DFT results

compound & symmetry & method & result \\
\hline
Cd$_2$Rb$_3$F$_7$ & I4/mmm & DFT (r2SCAN) & distance to the convex hull 0.0 meV per atom; atomization energy per atom 3.62 eV atom⁻¹; D$_{calc}$ 4.62 g/cm3 \\
V$_5$Se$_4$S$_4$ & C2/m & DFT (r2SCAN) & density-of-states mass of conduction electrons 6.7 m0; conduction-band effective DOS at room temperature 4.3e+20 per cm³; ΔE to next CB (same spin) 0.00 eV; exchange splitting between the conduction band minima of the two spin channels 0.19 eV; m$_h$ 2.0 m0; m*$_{DOS}$,h 3.5 m0 \\
Pt$_2$Li$_3$P & I4$_1$/amd & hybrid DFT (HSE06) & calculated electronic band gap 0.00 eV \\
CrMgBO$_4$ & Pnma & r2SCAN+U & elastic tensor component C$_{44}$ 147 GPa; elastic tensor component C$_{55}$ 113 GPa; elastic tensor component C$_{66}$ 91.2 GPa \\
BaZn2In2 & I4/mmm & DFT (r2SCAN) & nearest-neighbour Zn–Zn distance 2.56 Å; Zn–In nearest-neighbor distance 2.85 Å; Ba–Zn nearest-neighbor distance 3.52 Å \\
Rh$_2$LaSrO$_6$ & Imm2 & DFT (r2SCAN) & per-atom electron population of the occupied O(2p) states 4.9; occupied O 2p band center relative to the Fermi level -3.68 eV \\
NpSc$_2$NiO$_8$ & C2/m & r2SCAN+U & per-atom electron population of the occupied Np(5f) states 3.5; barycentre of the filled part of the Np 5f band referenced to the valence band edge E$_v$ -2.66 eV; per-atom electron population of the occupied O(2p) states 4.7; barycentre of the filled part of the O 2p band referenced to the valence band edge E$_v$ -2.57 eV \\
erbium tantalate (ErTaO$_4$) & C2/c & DFT (r2SCAN) & per-atom electron population of the occupied Er(5d) states 1.1; barycentre of the filled part of the Er 5d band referenced to the valence band edge E$_v$ -2.97 eV; per-atom electron population of the occupied Ta(5d) states 2.4; barycentre of the filled part of the Ta 5d band referenced to the valence band edge E$_v$ -3.50 eV; per-atom electron population of the occupied O(2p) states 4.9; barycentre of the filled part of the O 2p band referenced to the valence band edge E$_v$ -2.21 eV \\
SmNaGeO$_4$ & Pnma & DFT (r2SCAN) & ΔE(VB1–VB2) 0.00 eV \\
Ga$_2$InMg$_3$Ca$_3$ & P$\bar{6}$2m & DFT (r2SCAN) & spectral reflectance R(λ) at 450 nm 61 %; spectral reflectance R(λ) at 550 nm 59 %; spectral reflectance R(λ) at 633 nm 67 %; spectral reflectance R(λ) at 650 nm 67 % \\
tantalum pentafluoride (TaF$_5$) & C2/c & r2SCAN+rVV10 & m$_e$* 3.60 m0 \\
RuNiSr$_2$O$_6$ & I4/m & r2SCAN+U & 4d-projected local density of states at the Fermi level per eV per strontium atom 0.073; 3d-projected local density of states at the Fermi level per eV per nickel atom 0.087; 4d-projected local density of states at the Fermi level per eV per ruthenium atom 1.77; 2p-projected local density of states at the Fermi level per eV per oxygen atom 0.45 \\